{"compound": "clean silicon (001) 2×1 surface with SB steps of the rebonded type", "system": "reaction Si2H6(g) → Si2H5* + H* (dissociative adsorption) at two neighbouring rebonded atoms at a step's foot (bare Si and bare Si), 4.73 nm² cell", "method": "transition-state theory on r2SCAN+rVV10", "remark": "this method missed its lab check on barriers; the steps were kept buckled, though a level form with spins is lower in some methods", "log10 of the rate in s⁻¹ per unoccupied site for gas-phase reactant at 1 Torr crossing the barrier at 600 °C": 4.3, "log10 of the rate in s⁻¹ per unoccupied site for gas-phase reactant at 1 Torr crossing the barrier at 800 °C": 3.9, "log10 of the rate in s⁻¹ per unoccupied site for gas-phase reactant at 1 Torr crossing the barrier at 1000 °C": 3.6}
{"compound": "silanol-terminated SiO2(101) in the α-cristobalite structure, α_OH = 4.9 OH/nm² (single silanols only)", "system": "reaction O-Hf(C5H5)(OH)2* + H2O → O-Hf(OH)3* + CpH (co-reactant's ligand exchange; following O-H* + HfCp(NMe2)3 → O-Hf(C5H5)(NMe2)2* + HNMe2 and then O-Hf(C5H5)(NMe2)2* + H2O → O-Hf(C5H5)(NMe2)(OH)* + HNMe2 and then O-Hf(C5H5)(NMe2)(OH)* + H2O → O-Hf(C5H5)(OH)2* + HNMe2; the grafted Hf is bonded to one O of the surface), 1.63 nm² cell", "method": "transition-state theory on RPBE//r2SCAN+rVV10", "remark": "r2SCAN+rVV10 missed its lab check on barriers; a higher saddle may lie on the way", "log10 of the rate in s⁻¹ per unoccupied site for gas-phase reactant at 1 Torr crossing the barrier at 100 °C": -9.4, "log10 of the rate in s⁻¹ per unoccupied site for gas-phase reactant at 1 Torr crossing the barrier at 200 °C": -7.0, "log10 of the rate in s⁻¹ per unoccupied site for gas-phase reactant at 1 Torr crossing the barrier at 300 °C": -5.3, "log10 of the rate in s⁻¹ per unoccupied site for gas-phase reactant at 1 Torr crossing the barrier at 400 °C": -4.2, "log10 of the rate constant in s⁻¹ from the adsorbed state at 100 °C": -2.8, "log10 of the rate constant in s⁻¹ from the adsorbed state at 200 °C": 0.5}